When Co₅Ge₂Si₃ (space group No. 123) (at 2 GPa) is calculated with GGA-PBEsol, the volume strain εV is -0.964 %.
When ScAgO3 (space group P63cm) (at 2 GPa) is calculated with GGA-PBE, the volume strain εV is -1.321 %.